Q: What does HSE06+D3 give for CBr4 in C2/c (at 8 gigapascals)?
A: The unit-cell edge length a is 10.28 Å, the lattice parameter b is 4.891 Å, the c-axis length is 9.639 Å, the ρ is 5.130 g/cm³, the average nearest-neighbor distance is 1.911 Å and the avg. 1NN shell distance (Br site) is 1.912 Å.

Q: What does r2SCAN+rVV10 give for In3AlN3Sb in P3m1?
A: The average volume per atom is 18.0 A^3/atom.

Task: estimate the PBE0 result for Pb4Cd2Te5Se in C2/m (biaxial ε∥ = -1%, (001) plane).
Answer: E_strain 1.285 meV/atom and average in-plane normal stress (+ tensile, − compressive) -0.656 GPa

Q: What does PET-OMat-S (machine-learned potential) give for Au4Ga3Sb in I4/mmm?
A: The elastic stiffness constant C11 is 96.70 GPa, the elastic stiffness constant C12 is 44.55 GPa, the elastic stiffness constant C13 is 46.54 GPa, the elastic stiffness constant C33 is 111.8 GPa and the elastic stiffness constant C44 is -2.39 GPa.

Q: What does r2SCAN+SOC give for Pb2FeTaO6 in Pmm2 (-1% uniaxial strain parallel to [001]) (remark: not the ground state)?
A: The magnetic moment per atom is 0.50 μB per atom.

Q: What does r2SCAN give for KPuCO5 in P63/mmc?
A: The formation energy from the elements is -2.49 eV atom⁻¹.

Q: What does PBEsol give for RuPt2Ni2Ga5 in P4mm?
A: The ρ is 11.95 g/cm³, the average nearest-neighbor distance is 2.554 Å, the unit-cell edge length a is 3.035 Å, the c-axis length is 14.45 Å and the average distance from the Ga site to its 14 nearest neighbors is 2.759 Å.

Task: estimate the LDA result for BaSn5 in P6/mmm.
Answer: computed band-gap energy 0.00 eV
In experiments on BaSn5 (P6/mmm), the band gap is 0 eV (hP6-BaSn5 type, a metal, no gap).

Q: What does GFN1-xTB (tight binding) give for Cu8Ru in I4/mmm?
A: The lowest optical-branch frequency at the BZ center (negative for an imaginary mode) is 74.75 cm⁻¹.

Q: What does vdW-DF-cx give for SiAsS3 in C2/m?
A: The computed band-gap energy is 1.73 eV.

Q: What does MN12-SX give for Al4ZrGeS10 in Amm2 (biaxial ε∥ = +0.5%, (100) plane)?
A: The computed band-gap energy is 1.25 eV.

Task: estimate the r2SCAN+rVV10 result for CoAsS3 in C2/m.
Answer: formation energy from the elements -0.29 eV atom⁻¹

Task: estimate the r2SCAN result for Cu2SnSe2Te in Imm2.
Answer: average volume per atom 25.0 A^3/atom

Q: What does LDA give for CuAlSSe in I212121?
A: The computed band-gap energy is 1.51 eV.

Task: estimate the MS0 result for Pd3NiAu2 in P4/mmm (lattice fixed to that of Pd3NiCu2).
Answer: magnetic moment per atom 0.25 μB per atom

Task: estimate the PBEsol result for Zr4Mn2Ir4NiPtAl4 in I-42m.
Answer: average volume per atom 15.0 A^3/atom